First-principles data

Q: What does r2SCANh give for rhombohedral Pt₂RbSe₃ (space group R3̄m) (in the CsPt₂Se₃ lattice)?
A: The calculated band gap is 1.81 eV.

Task: estimate the r²SCAN result for hexagonal Mg₃PdSi₂Y₃ (space group P6̄2m).
Answer: enthalpy of formation -0.74 eV/atom

Task: estimate the r²SCAN result for tetragonal InO₄V (space group I4₁/a).
Answer: largest normal-mode wavenumber at the simulation cell's Brillouin-zone center 832.8 cm^-1

Task: estimate the HSE result for Tl3TaS4 (space group I-43m) (remark: without LO-TO splitting).
Answer: highest optical phonon frequency at Γ 435 cm^-1

Q: What does r²SCAN give for WAl5 (space group R-3c)?
A: The average volume per atom is 15.1 Å³ per atom.

Task: estimate the r²SCAN result for orthorhombic Ca₂NiPd (space group Immm).
Answer: DOS near EF (about ±0.4 eV) 0.433 states/eV per atom

Task: estimate the GGA-PBEsol result for rhombohedral ordered AlAs₀.₂Sb₀.₈ (space group R3m) (sheared by +0.75% between the [0001] and [112̄0] axes).
Answer: strain energy per atom 0.131 meV per atom and shear stress σs 0.201 GPa

Q: What does PET-OMat-S (machine-learned potential) give for tetragonal HfNiSc (space group P4/nmm)?
A: The average volume per atom is 19.9 Å³ per atom.

Task: estimate the optPBE-vdW result for orthorhombic C₂NbSiW₂ (space group Amm2).
Answer: DOS near EF (about ±0.2 eV) 0.434 states/eV per atom

Q: What does HISS give for Rh2AlSi2 (space group P-3m1)?
A: The lowest optical phonon frequency at Γ (imaginary shown as negative) is 165.4 cm^-1.

Q: What does HSE give for tetragonal Ga₂GeSe (space group I4̄2d) (4 GPa)?
A: The average volume per atom is 22.6 Å³ per atom.

Q: What does PET-MAD-S 1.6 (machine-learned potential) give for tetragonal AlKS₂ (space group I4̄m2)?
A: The lowest optical phonon frequency at Γ (imaginary shown as negative) is 110.6 cm^-1, the average lattice thermal conductivity at 300 K is 6.164 W m⁻¹ K⁻¹, the κL perpendicular to c at 300 K is 8.098 W m⁻¹ K⁻¹, the c-axis phonon thermal conductivity κph at T = 300 K is 2.296 W m⁻¹ K⁻¹ and the average κL at 300 K (isotopically pure) is 6.257 W m⁻¹ K⁻¹.